| Compound | Space group | Method | Absorption cross section per unit volume of a small sphere in water from 400 to 700 nm [μm²/μm³] | Absorption cross section per unit volume of a small sphere in water from 700 to 1350 nm [μm²/μm³] |
|---|---|---|---|---|
| BaAuGe2 | Cmcm | DFT (r2SCAN) | 16 | 5.3 |